[r²SCAN] Ca6PdZn5 (Cmmm) (remark: metallic, and in good metals electrons carry most of the heat): bulk over shear modulus = 1.85, longitudinal sound speed = 4.18 km/s, transverse sound speed = 2.34 km/s, mean sound speed = 2.61 km/s, Debye temperature = 270 K, minimum lattice thermal conductivity = 0.60 W/(m K)
[r²SCAN+U] iron titanium trioxide (P1): bulk over shear modulus = 2.78, longitudinal sound speed = 7.59 km/s, transverse sound speed = 3.75 km/s, mean sound speed = 4.21 km/s, Debye temperature = 570 K, minimum lattice thermal conductivity = 1.7 W/(m K)
[r²SCAN] Mg8RhAg2 (Immm) (remark: metallic, and in good metals electrons carry most of the heat): bulk over shear modulus = 1.93, longitudinal sound speed = 4.95 km/s, transverse sound speed = 2.74 km/s, mean sound speed = 3.05 km/s, Debye temperature = 340 K, minimum lattice thermal conductivity = 0.81 W/(m K)
[r²SCAN] SrPd4Au8 (I4/mmm) (remark: metallic, and in good metals electrons carry most of the heat): bulk over shear modulus = 3.95, longitudinal sound speed = 3.43 km/s, transverse sound speed = 1.49 km/s, mean sound speed = 1.68 km/s, Debye temperature = 190 K, minimum lattice thermal conductivity = 0.51 W/(m K)
[r²SCAN] MgNiRhAl (F-43m) (remark: metallic, and in good metals electrons carry most of the heat): bulk over shear modulus = 2.53, longitudinal sound speed = 5.93 km/s, transverse sound speed = 3.01 km/s, mean sound speed = 3.38 km/s, Debye temperature = 426 K, minimum lattice thermal conductivity = 1.2 W/(m K)
[r²SCAN] Ni9Ge2Sb (P4/mmm) (remark: metallic, and in good metals electrons carry most of the heat): bulk over shear modulus = 2.23, longitudinal sound speed = 5.86 km/s, transverse sound speed = 3.11 km/s, mean sound speed = 3.47 km/s, Debye temperature = 458 K, minimum lattice thermal conductivity = 1.3 W/(m K)
[r²SCAN+rVV10] C9H13EuN4O9 (P-1): bulk over shear modulus = 1.89, longitudinal sound speed = 4.79 km/s, transverse sound speed = 2.67 km/s, mean sound speed = 2.97 km/s, Debye temperature = 428 K, minimum lattice thermal conductivity = 1.3 W/(m K)
[r²SCAN+rVV10] C22H16N2 (P-1): bulk over shear modulus = 2.40, longitudinal sound speed = 4.08 km/s, transverse sound speed = 2.11 km/s, mean sound speed = 2.36 km/s, Debye temperature = 328 K, minimum lattice thermal conductivity = 1.0 W/(m K)